Calculated properties

Crystal; Symmetry; Case; Functional; Remark; Result
WSi4C5; R3m; Nb incorporated on the W sublattice, substituted fraction x = 1/4; mBEEF; doubtful: it includes the strain energy of another functional's geometry; substitution energy -1.2 eV
yttrium zinc nickel germanide (YZnNiGe2); I-4m2; (100) surface plane, 4.0 Å thick; HSE06; doubtful; work function 4.1 eV
FeCo4NiPd2 intermetallic; Cm; -; PBEsol; -; volume 12 Å³ per atom
MoNi9Ga2; P4/mmm; neutral Ga vacancy, 48-atom cell, from the pure elements; r2SCAN+SOC; doubtful: it includes the strain energy of another functional's geometry; defect formation energy 3.0 eV